Computed values

Rb₄BaSi₃O₉ [Ama2] by r2SCAN -> hole effective mass along the a axis 16 m₀
NaCa₃IrO₆ [R3̄c] by r2SCAN -> nearest-neighbour bond length d(Ir–O) 1.98 Å, nearest-neighbour bond length d(Na–O) 2.33 Å, nearest-neighbour bond length d(Ca–O) 2.37 Å
Ca₃Sc₂HfAs₆ [C2/m] by r2SCAN -> scandium electric field gradient (V_zz) -0.26 ×10²¹ V/m², asymmetry parameter of the electric field gradient at Sc 0.03, absolute value of the nuclear quadrupole coupling constant of scandium 1.36 MHz, highest Sc NQR frequency 0.292 MHz, hafnium electric field gradient (V_zz) -1.07 ×10²¹ V/m², asymmetry parameter of the electric field gradient at Hf 0.08
FePt₅As [P4/mmm] by r2SCAN -> magnetization M 0.00 μB/atom
C7H17EuO11 [P-1] by r2SCAN+rVV10 -> 2p orbital population per C atom (occupied states) 2.4, normalized first moment of the occupied C 2p projected density of states about the VBM -4.52 eV, 2p orbital population per O atom (occupied states) 4.8, normalized first moment of the occupied O 2p projected density of states about the VBM -3.23 eV
Ba8Pt2Ag3 [C2/m] by r2SCAN -> average volume per atom 45.2 Å3/atom
CuTeF₆ [C2/c] by r2SCAN -> stiffness coefficient c11 48.2 GPa, stiffness coefficient c12 12.4 GPa, stiffness coefficient c13 32.3 GPa, stiffness coefficient c22 41.9 GPa, stiffness coefficient c23 23.5 GPa, stiffness coefficient c33 81.5 GPa
Y₆PdAg₅ [Cmmm] by r2SCAN -> real part of the dielectric function at 633 nm -3.0, imaginary part of the relative permittivity at 633 nm 5.8
Ag₂PdCr₂O₆ [C2/m] by r2SCAN+U -> Pugh's ratio B/G 4.07, longitudinal wave speed c_L 5.19 km s⁻¹, sound velocity v_T (shear mode) 2.23 km s⁻¹, average sound velocity 2.52 km s⁻¹, θ_D 319 K, minimum lattice thermal conductivity 0.97 W/(m K)
ZrPdAl [P-62m] by r2SCAN -> Im ε_inter at ħω = 0.5 eV 25, Im ε_inter at ħω = 0.75 eV 36, Im ε_inter at ħω = 1 eV 33, Im ε_inter at ħω = 1.25 eV 30, Im ε_inter at ħω = 1.5 eV 31, Im ε_inter at ħω = 2 eV 28
Ir₂CuZn₃ [Cmmm] by r2SCAN -> hyperbolic bandwidth 0.00 eV, mean imaginary part of the interband dielectric function from 800 to 2500 nm 27
Pt₂SnBi [Pmmn] by r2SCAN -> Fermi-level DOS projected onto Pt 5d orbitals (per eV per Pt atom) 0.30, Fermi-level DOS projected onto Sn 5s orbitals (per eV per Sn atom) 0.11, Fermi-level DOS projected onto Sn 5p orbitals (per eV per Sn atom) 0.31, Fermi-level DOS projected onto Bi 6s orbitals (per eV per Bi atom) 0.048, Fermi-level DOS projected onto Bi 6p orbitals (per eV per Bi atom) 0.46